Calculated properties

the learned potential PET-MAD (on structures that it relaxed and DFT didn't) predicts that NaAgO2 (space group C2/m, monoclinic) (ion: Na, by: vacancy) has a vacancy-mediated Na migration barrier (MLIP) of 0.26 eV and a ML-potential V_Na diffusion barrier E_mig for transport in all three directions of 2.78 eV.